Simulation summary

rutile TiO2 with 1 Sc for Ti and 1 Cl for O in 8 formula units (lowest arrangement found, stress-free, space group Cm, the ideal rutile cell's axes a ≤ b, single domain at 0 K and fixed strain) was studied in PBEsol (remark: the same calculation in r2SCAN+rVV10 missed its lab check; the cell is polar, so this may be a frozen ferroelectric's response; undoped rutile TiO2 comes out much too soft), where its lowest principal static permittivity equals 28.5, its middle principal static permittivity equals 59.7 and its highest principal static permittivity equals 126.
Dy-doped, O-deficient anatase TiO2 (2 Dy_Ti + 1 V_O in 16 f.u.) (lowest arrangement found, stress-free, space group P1, the ideal anatase cell's axes a ≤ b, single domain at 0 K and fixed strain) was studied in r2SCAN+rVV10 with PBEsol's Born charges and ε∞ (remark: this method missed its lab check; the anatase cell is probably only metastable; functionals disagree on whether it's polar; the cell is polar, so this may be a frozen ferroelectric's response), where its lowest principal static permittivity equals 23.2, its middle principal static permittivity equals 45.9 and its highest principal static permittivity equals 54.8.
Within r2SCAN+rVV10 with PBEsol's Born charges and ε∞, an anatase TiO2/HfO2 (001) superlattice (2 and 2 cation planes in turn, stress-free, space group P21/m, the ideal anatase cell's axes a ≤ b, single domain at 0 K and fixed strain) (remark: this method missed its lab check) is found to have a lowest principal static permittivity of 12.4, a middle principal static permittivity of 27.1 and a highest principal static permittivity of 46.0.
Within r2SCAN+rVV10 with PBEsol's Born charges and ε∞, KNbO3 (perovskite) ((001) film at 0% biaxial strain, space group R3m, pseudocubic axes a ≤ b, single domain at 0 K and fixed strain) (remark: this method missed its lab check; the cell is polar, so this may be a frozen ferroelectric's response) is found to have a lowest principal static permittivity of 28.0, a middle principal static permittivity of 48.9 and a highest principal static permittivity of 49.8.
TiO2:Ba,H (rutile, 1 Ba_Ti + 2 H_i in 8 f.u.) (lowest arrangement found, stress-free, space group Cm, the ideal rutile cell's axes a ≤ b, single domain at 0 K and fixed strain) was studied in r2SCAN+rVV10 with PBEsol's Born charges and ε∞ (remark: this method missed its lab check; the rutile cell is partly reconstructed; undoped rutile TiO2 comes out much too soft), where its lowest principal static permittivity equals 14.3, its middle principal static permittivity equals 32.6 and its highest principal static permittivity equals 55.8.
TiO2 (rutile) ((110) film strained 50% of the way to the lattice of WO2, space group Imma, the ideal rutile cell's axes a ≤ b, single domain at 0 K and fixed strain) was studied in LDA (remark: the same calculation in r2SCAN+rVV10 missed its lab check; undoped rutile TiO2 comes out much too soft), where its lowest principal static permittivity equals 76.8, its middle principal static permittivity equals 81.9 and its highest principal static permittivity equals 156.
Y-doped rutile TiO2 with 2 Y replacing Ti and 1 O vacancy per 8 formula units (lowest arrangement found, (101) film clamped to the lattice of MoO2, space group P1, the ideal rutile cell's axes, single domain at 0 K and fixed strain) was studied in r2SCAN+rVV10 with PBEsol's Born charges and ε∞ (remark: this method missed its lab check; undoped rutile TiO2 comes out much too soft), where its lowest principal static permittivity equals 13.7, its middle principal static permittivity equals 42.9 and its highest principal static permittivity equals 44.4.
perovskite-type BaTiO3 in which tin replaces 3 of the titanium atoms in 8 formula units (one quasi-random cell, stress-free, space group Cm, pseudocubic axes a ≤ b ≤ c, single domain at 0 K and fixed strain) was studied in LDA (remark: the same calculation in r2SCAN+rVV10 missed its lab check; the cell is polar, so this may be a frozen ferroelectric's response), where its lowest principal static permittivity equals 30.5, its middle principal static permittivity equals 36.1 and its highest principal static permittivity equals 41.6.